First-principles data

Formula  Space group  Theory  Bulk modulus [GPa]
tetragonal VRuIrZn  #129  DFT (r2SCAN)  263
tetragonal Na4SiSe4  #114  DFT (r2SCAN)  22
cubic PrMgZn2  #225  DFT-PBE  56
hexagonal RbMgAs  #194  r²SCAN+rVV10  28
cubic ThSbI  #216  r²SCAN+rVV10  56
tetragonal Gd2AsTe  #141  DFT (r2SCAN)  69
D019 WCo3  P63/mmc  DFT-PBE  281
monoclinic LaNCl  #12  r²SCAN+rVV10  36